Q: What does LAK give for MgY$_{3}$O [Pm$\bar{3}$m, No. 221]?
A: The density of states within about 0.2 eV of the Fermi level is 0.454 states/eV per atom.

Task: estimate the PBEsol result for MoAlB$_{4}$ [P6/mmm, No. 191].
Answer: density of states within about 0.2 eV of the Fermi level 0.378 states/eV per atom